| Formula | Case | Theory | Remark | Electronic energy of the exit-channel complex relative to the separated-reactant asymptote [kJ mol⁻¹] |
|---|---|---|---|---|
| aqueous cleavage of the Si-P bond of SiH2(OH)-PH2 (a cluster model of phosphorus-doped silicon) by OH⁻ | 3 further explicit waters, etchant at 1 mol/L, associative path | ωB97M-V/SMD//B3LYP-D4 | this method missed its lab check | -137.3 |
| H3PO4-assisted Si(NHSiH3)3-NH2 + H2O reaction (aqueous Si–N cleavage, silicon nitride cluster model) | 3 further explicit waters, etchant at 1 mol/L, associative path | ωB97M-V/SMD//B3LYP-D4 | this method missed its lab check | -136.0 |